DFT results

Within r2SCAN+rVV10, a surface O atom (bonded to 2 Al, and to Al of the adsorbate; accepting an H bond from O; level with the adsorbate-free surface's top heavy atom) beside the adsorbed product of the step O-AlH2(NEtMe2)* + H2O → O-AlH(OH)(NEtMe2)* + H2 (earlier: AlH3(NEtMe2) binds at O-H and loses H as H2) on surface-hydroxylated (0001) α-Al₂O₃ (areal density of bridging OH = 15.3 nm⁻²) (at a coverage of 0.73/nm²) (remark: the product may have lower forms) is found to have a length of the shortest oxygen–aluminum bond of 1.79 Å, a d_max(O–Al) of 1.90 Å, an O–Al(ads) bond length of 1.86 Å and a d(H···A) of the H-bond accepted from O of 2.10 Å.